Computed values

With optB88-vdW//r2SCAN+rVV10, we obtain for trichloro(cyclopentadienyl)hafnium adsorbed on a full inhibitor layer of aniline (bound by aniline → C6H6N* + ½ H2; 2.0 per nm²), less one molecule per cell, on pristine W(110) (slab cell with a surface area of 1.48 nm²) (remark: not checked against measurements) a molecular adsorption energy (negative if bound) of -2.29 eV. With optB88-vdW//r2SCAN+rVV10, we obtain for MoCl5 adsorbed on a full inhibitor layer of butanoic acid (bound by nPrCOOH + NH2* → C4H7O2* + NH3; 4.3 per nm²) on a-Si$_3$N$_4$ with 4.3 NH$_2$/nm² and 4.3 NH/nm² (slab cell with a surface area of 1.16 nm²) (remark: not checked against measurements; its electronic state is in doubt; one patch of a glass that a learned potential made; the slab has a lower form) a molecular adsorption energy (negative if bound) of -0.84 eV. With HSE06-D3(BJ)//r2SCAN+rVV10, we obtain for Si2H6 adsorbed on amorphous SiO$_2$ film surface with an areal OH density of 4.1/nm² (slab cell with a surface area of 1.45 nm²) (remark: not checked against measurements; one patch of a glass that a learned potential made; the slab has a lower form) a molecular adsorption energy (negative if bound) of -0.66 eV. With RPBE//r2SCAN+rVV10, we obtain for H2O adsorbed on a full inhibitor layer of hexafluoroacetylacetone (enol) (bound by Hhfac → C5HO2F6* + ½ H2; 2.5 per nm²) on pristine Ru(0001) (slab cell with a surface area of 1.57 nm²) (remark: r2SCAN+rVV10 missed its lab check on layers' densities and losses; includes a rearrangement of the surface) a molecular adsorption energy (negative if bound) of -0.25 eV.